DFT results

We ran RPBE on rescaled r2SCAN geometries on cleavage through a sheet of Pt on Ti sites in the (100) plane of TiN (space group Fm-3m) (2.79 Pt per nm² or 1 per 4 primitive cells of the plane, neutral cell, cut between atomic planes 2.12 Å apart, with Ti and N outermost on both sides) (remark: not checked against measurements) and found that its change in the rigid work of separation per Pt atom (from the pure crystal's) is -1.43 eV, its peak traction (in rigid separation, estimated at r2SCAN's peak opening) is 19.9 GPa and its relative change in the peak traction (from the pure crystal's, estimated at r2SCAN's peak opening) is -26.2 %.